Simulation summary

Ba<sub>2</sub>Ti<sub>2</sub>O<sub>5</sub> (space group P4/mmm), neutral native Ti interstitial (Ti<sub>i</sub>), periodic cell with 36 atoms
functional: HLE17
D(E) averaged from about 0.4 eV below to about 0.4 eV above E<sub>F</sub>: 0.473 states/eV per atom

Fe3Co7Pd2 (space group Pmmm), neutral H interstitial, 36-atom cell
functional: DFT (PBEsol)
D(E) averaged from about 0.4 eV below to about 0.4 eV above E<sub>F</sub>: 0.954 states/eV per atom
electron spin polarization in an energy window around E<sub>F</sub>: -50.59 %
total magnetization of the cell: 60.21 μB

Sc<sub>4</sub>CoPd<sub>2</sub>Zn (space group R-3m)
functional: DFT (LDA)
D(E) averaged from about 0.4 eV below to about 0.4 eV above E<sub>F</sub>: 0.693 states/eV per atom

monoclinic BaBiO<sub>3</sub> (space group C2/m), C substitutional on O (C<sub>O</sub>) (3-fold site), with 8.33% carbon
functional: DFT (PBEsol)
D(E) averaged from about 0.4 eV below to about 0.4 eV above E<sub>F</sub>: 0.191 states/eV per atom